First-principles data

HSE06//r2SCAN+rVV10 gives Si0.5Ge0.5(100)-(2×1), with one H on each dimer atom, after adsorbing 2.4 HCl per nm² (1.23 nm² surface cell) (remark: a rebuilt layer, which a real surface needn't reach; one random arrangement of the alloy; r2SCAN+rVV10 missed its lab check on level shifts) a shift of the vacuum level from the unmodified surface, relative to the potential deep in the slab of 0.34 eV.

rev-vdW-DF2 gives NH3 on CO-precovered Mo(110) (7.1 CO/nm²) (surface cell area 1.12 nm²) a minimum adsorbate–surface N–Mo distance of 2.26 angstrom and a r(N–H) within the adsorbate of 1.03 angstrom.

DD-r2SCAN gives F_i in ZnGaInO4 in P2/m (chemically ordered cations, lowest-energy relaxed structure in each charge state) (remark: the supercell may bias an open shell's anisotropy; not checked against measurements) a rate of change of formation energy with (001) in-plane biaxial tensile strain at charge 0 of -186 meV/% and a strain coefficient of the formation energy for uniaxial stress along [100], tension positive, charge state q = 0 of -43 meV/%.

optB88-vdW//rev-vdW-DF2 predicts that adsorbed SiCl2I2 on Si-terminated CoSi2(111) (remark: the same calculation in rev-vdW-DF2 missed its lab check on binding energies) has a ΔG_ads (harmonic approximation, 200 °C, 10 Pa) of 0.64 eV, a ΔG_ads (harmonic approximation, 300 °C, 10 Pa) of 0.91 eV and a ΔG_ads (harmonic approximation, 400 °C, 10 Pa) of 1.17 eV.

DFT (r2SCAN) gives an O atom (bonded to 2 In and 2 Zn; 3.03 Å from the defect) at an O vacancy holding one H (charge -1; as H on metal; the missing O was bonded to 1 In, 1 Ga and 2 Zn; nearest metals Zn at 2.1 Å, In at 2.3 Å, Zn at 2.3 Å, Ga at 2.5 Å and Ga at 3.4 Å) in a-In–Ga–Zn–O with cation ratio In:Ga:Zn = 1:1:2 (remark: such values missed their lab check; a learned potential made the glass; metals trap two of the electrons, and in HSE06 such forms are almost never as stable as charge +1; includes a lasting rearrangement of the glass) an electric quadrupole coupling constant C_Q of the O-17 nucleus of 1.87 MHz and a quadrupolar asymmetry of 0.27.

PBEsol ΔSCF on r2SCAN+rVV10 geometries predicts that a C atom (in C4H8O; bonded to 3 H and C) of reacted butanal (inserted into a surface Si-O bond) on a-SiO2 functionalized with OH at 4.1 groups/nm² (adsorption density 0.69 nm⁻²) (remark: not checked against measurements; one small patch, and a learned potential made the glass; the surface is metastable, as it has a lower form; other products may be lower) has a core-level C 1s binding-energy shift (relative to C bonded to 3 H and C in gaseous butanal) of -0.59 eV.

DFT (r2SCAN) predicts that the CsCl-type NiAl(110) / about 10 Å of melt-quenched W2N / CsCl-type NiAl(110) junction (lowest-energy of 3 small samples, layers listed bottom to top, close-packed rows parallel) (remark: this method missed its lab check; a learned potential made the glass; the film has reacted with the leads) has a rigid-separation work at the weakest cleavage plane of 3.12 J/m2, a relaxed work of separation at the weakest unrelaxed cut of 1.86 J/m2, a rigid work of separation (between the lower NiAl and the W2N) of 3.12 J/m² and a rigid work of separation (between the W2N and the upper NiAl) of 4.27 J/m².

B2GP-PLYP-D3(BJ)//ωB97X-D3(BJ) predicts that H atom loss from gaseous CdH2 to form CdH (remark: not checked against measurements) has a bond strength (BDE, 0 K) of 2.93 eV.

CCSD(T)//ωB97X-D3(BJ) predicts that the gas-phase dissociation MoCl(OMe) → MoCl + OCH3 (remark: not checked against measurements) has a bond strength (BDE, 0 K) of 3.66 eV.

optB88-vdW//r2SCAN+rVV10 predicts that the reaction [C2H3O2]* + Ta(NMe2)5 → NMe2* + [C2H3O2]Ta(NMe2)4* (Ta(NMe2)5 = pentakis(dimethylamido)tantalum) at a full inhibitor layer of acetic acid (bound by AcOH → C2H3O2* + ½ H2; 6.7 per nm²), less one molecule per cell, on bare Cu(111) slab (1.48 nm² supercell) (remark: not checked against measurements; a product has no bond to the surface, and might desorb; a surface atom is drawn up, over an unknown barrier) has a reaction energy before product desorption, relative to the separated reactants of -1.05 eV.

HSE06-D3(BJ)//r2SCAN+rVV10 predicts that the reaction Hf* + Hacnac(g) → Hf(acnac)* + H* (on O) (acnac = 4-iminopent-2-en-2-olate) at a top Hf atom (originally bonded to 6 O) on bare m-HfO2(-111) surface (1.31 nm² surface cell) (remark: not checked against measurements) has a reaction energy ΔE for taking up the ligand of -2.61 eV.

DFT (PBEsol) gives Sn4RuLi in I4/mcm (r2SCAN lattice parameters and atomic positions) an areal ballistic conductance for transport normal to the (001) plane of 0.465 ×10¹⁵ S/m², an areal ballistic conductance for transport normal to the (100) plane of 0.296 ×10¹⁵ S/m², an areal ballistic conductance for transport normal to the (110) plane of 0.290 ×10¹⁵ S/m², an areal ballistic conductance for transport normal to the (101) plane of 0.371 ×10¹⁵ S/m² and an areal ballistic conductance for transport normal to the (111) plane of 0.343 ×10¹⁵ S/m².